KCrSeTe (space group R3m)
functional: LDA
remark: doubtful: it includes the strain energy of another functional's geometry
formation energy per atom: -0.63 eV/atom